{"formula": "vacuum-separated Hf₀.₅Zr₀.₅O₂ (111) slab containing 5 cation layers and constructed from the monoclinic structure (space group P21/c)", "case": "planes occupied alternately by Hf and Zr, each termination modified by 1 × (2 N instead of 3 O) in a 49 Å² cell", "xc": "one-shot HSE06 on r2SCAN+rVV10 orbitals and geometries", "remark": "not checked against measurements; the k-mesh can miss a band edge", "depth of the conduction band minimum below the higher of the two surface vacuum levels [eV]": 1.89}
{"formula": "vacuum-separated HfO₂ (1̄01) slab containing 8 cation layers and constructed from the monoclinic structure (space group P21/c)", "case": "surface loading of 3 NH₃ for every 35 Å² of each face", "xc": "one-shot HSE06 on r2SCAN+rVV10 orbitals and geometries", "remark": "not checked against measurements; some molecules are loosely bound and turn easily; sensitive to the arrangement of H; the k-mesh can miss a band edge", "depth of the bulk conduction band minimum below the mean vacuum level of the two faces [eV]": -0.30}
{"formula": "a free-standing (110) film of 10 cation layers cut from zinc blende (F-43m) GaN", "case": "indexed on a 4.5 × 4.5 × 4.5 Å cell, 2×2 cell, with 3 HF taken up on each face per 57 Å² cell", "xc": "r2SCAN+rVV10", "remark": "not checked against measurements; sensitive to the arrangement of H; the k-mesh can miss a band edge", "depth of the bulk conduction band minimum below the mean vacuum level of the two faces [eV]": 5.34}
{"formula": "vacuum-separated ZrO₂ (1̄01) slab containing 8 cation layers and constructed from the monoclinic structure (space group P21/c)", "case": "surface loading of 4 H₂O for every 35 Å² of each face", "xc": "r2SCAN+rVV10", "remark": "not checked against measurements; some molecules are loosely bound and turn easily; sensitive to the arrangement of H; the k-mesh can miss a band edge", "depth of the bulk conduction band minimum below the mean vacuum level of the two faces [eV]": 2.86}
{"formula": "a free-standing (0001) film of 4 cation layers cut from hexagonal (P-3m1) La2O3", "case": "indexed on a 3.9 × 3.9 × 6.1 Å cell, 2×2 cell, with 2 × (O added as a peroxide) on each face per 53 Å² cell", "xc": "HSE06 on r2SCAN+rVV10 geometries", "remark": "not checked against measurements; the k-mesh can miss a band edge", "depth of the bulk conduction band minimum below the mean vacuum level of the two faces [eV]": 0.73}